[r2SCAN+D3(BJ)] CuHfSc in No. 107, neutral missing Cu atom, cell size N_atoms = 27: electronic density of states near the Fermi level (within about 0.4 eV) = 1.131 states/eV per atom
[AM05] Al₃Ga₃B₂P₈ in No. 160 (remark: doubtful: it includes the strain energy of another functional's geometry): formation energy from the elements = -0.28 eV per atom